Simulation summary

crystal, symmetry, system, method, remark, result
NbSnPt2S8, C2/m, "neutral Sn interstitial, 24-atom cell", r2SCAN+rVV10, "doubtful: the average over energy may be far from the value at the Fermi level itself, and can even change the other way", density of electronic states g(E) within roughly 0.4 eV on either side of the Fermi level 0.327 states/eV per atom
Ti4NbCN4, "R3m, No. 160", "neutral Nb monovacancy (V_Nb), 40 atoms/cell", optPBE-vdW, -, density of electronic states g(E) within roughly 0.4 eV on either side of the Fermi level 0.357 states/eV per atom
Pd9CuIn2, "P4/mmm, No. 123", -, PBEsol, -, density of electronic states g(E) within roughly 0.4 eV on either side of the Fermi level 0.842 states/eV per atom
Fe4Co5Ni7, "P2/m, No. 10", "Cr atom occupying a Fe lattice site (Cr_Fe) (site 4 of 4), substitution level 1/8", r2SCAN, -, density of electronic states g(E) within roughly 0.4 eV on either side of the Fermi level 0.717 states/eV per atom; spin polarisation near the Fermi level -44.50 %; max. atomic spin moment ms 3.119 μB
Au2Zn2Al, P2/c, -, r2SCAN+SOC, -, density of electronic states g(E) within roughly 0.4 eV on either side of the Fermi level 0.273 states/eV per atom
Sr2Fe3O3Se2, "Pbam, No. 55", "Sb atom occupying a Se lattice site (Sb_Se), substitution level 1/8", r2SCAN, -, density of electronic states g(E) within roughly 0.4 eV on either side of the Fermi level 0.254 states/eV per atom; spin polarisation near the Fermi level -54.82 %; M_tot per cell 47.84 μB; max. atomic spin moment ms 3.496 μB
MnCoGe, Pnma, -, r2SCAN, "doubtful: the average over energy may be far from the value at the Fermi level itself, and can even change the other way", density of electronic states g(E) within roughly 0.4 eV on either side of the Fermi level 0.314 states/eV per atom
RhPd4Zn5, "P4/mmm, No. 123", -, r2SCAN, -, density of electronic states g(E) within roughly 0.4 eV on either side of the Fermi level 0.261 states/eV per atom
hcp indium, -, -, vdW-DF2, -, density of electronic states g(E) within roughly 0.4 eV on either side of the Fermi level 0.477 states/eV per atom
ordered Hf0.5Ti0.5NbO4, "Pmm2, No. 25", -, PBEsol, -, density of electronic states g(E) within roughly 0.4 eV on either side of the Fermi level 0.287 states/eV per atom
Ti7VMo4Co4, "Fd-3m, No. 227", two widely spaced dopants, HSE12s, -, density of electronic states g(E) within roughly 0.4 eV on either side of the Fermi level 0.421 states/eV per atom
MoAlN2, "P3m1, No. 156", -, r2SCAN, -, density of electronic states g(E) within roughly 0.4 eV on either side of the Fermi level 0.612 states/eV per atom